According to r²SCAN+SOC, Ti4MoIr5 (space group P4/mmm) (remark: doubtful: it includes the strain energy of another functional's geometry) has a formation energy of -0.78 eV/atom.
At the r²SCAN+SOC level, Au8Ge (space group #139) (remark: doubtful: it includes the strain energy of another functional's geometry) shows a formation energy of 0.08 eV/atom.